Calculated properties

With HSE06 hybrid DFT, we obtain for phosphorus substituting for bismuth (P_Bi) in Bi2CaLi2Na2 [R-3m] (1 in 8) a theoretical largest eigenvalue gap in the neighborhood of the Fermi level of 0.881 eV and a theoretical energy gap between occupied and unoccupied states of 0.881 eV.

With DFT (PBEsol), we obtain for chlorine substituting for oxygen (Cl_O) in TiLaO3 [R-3c] (1 in 18) a substitution energy of 4.30 eV.

Calculations on a neutral yttrium-on-palladium antisite defect (Y_Pd) in Al4AuPdY2 [Amm2] (32-atom cell) with AM05 yield an electronic density of states near the Fermi level (within about 0.4 eV) of 0.424 states/eV per atom.

With HSE12s, we obtain for a neutral gallium-on-yttrium antisite defect (Ga_Y) (14-fold site) in GaInAg2Y4 [R-3m] (32-atom cell) an electronic density of states near the Fermi level (within about 0.4 eV) of 0.506 states/eV per atom.

Calculations on Ru4CuCo2Pt [P4mm] with PBEsol+DMFT yield a long-time d-shell moment in the paramagnet (maximum over sites) of 0.561 Bohr magnetons, a maximum instantaneous local moment of a d shell of 1.595 Bohr magnetons and a quasiparticle mass renormalisation of 1.545.

With HSE06 hybrid DFT, we obtain for neutral oxygen at an interstitial site (O_i) in AlGa5N3Sb3 [Cm] (36-atom cell, from the pure elements) a defect formation energy of -2.49 eV.

With PET-OMat-S (machine-learned potential), we obtain for Ag2GeS2Te [Cmc2_1] a Hill-averaged shear modulus GH of 14.16 GPa, a polycrystalline Young's modulus (Hill) of 38.52 GPa, a maximum zone-centre phonon frequency ω_max of the modelled cell of 364.9 cm^-1, a polycrystalline Poisson's ratio ν (Hill average) of 0.360, a longitudinal sound velocity vl (polycrystalline) of 3.551 km s⁻¹ and a polycrystalline shear wave velocity of 1.659 km s⁻¹.

Calculations on bismuth substituting for magnesium (Bi_Mg) in hexagonal MgB2 (12.5% Bi) with TM yield an electronic density of states near the Fermi level (within about 0.4 eV) of 0.217 states/eV per atom.

With r2SCAN meta-GGA, we obtain for the (110) surface of Fe7Ga3 [C2/m] (10.5 Å film) a surface energy σ of 2.18 J m-2.

With optB88-vdW, we obtain for a neutral S vacancy (site 2 of 3) in Hf2SnS3Se3 [P3m1] (63-atom cell, from the pure elements) (remark: doubtful: it includes the strain energy of another functional's geometry) a defect formation energy of 1.63 eV.

With HSE06 hybrid DFT, we obtain for ZnMg4Se5 [R3m] an E_f of -1.30 eV/atom.

Calculations on Cu3Ti2 [I4/mmm] with HISS yield an electronic density of states near the Fermi level (within about 0.4 eV) of 0.387 states/eV per atom, a spin polarisation of the electronic states near the Fermi level of -3.63 % and a largest local magnetic moment (spin contribution) of 0.884 Bohr magnetons.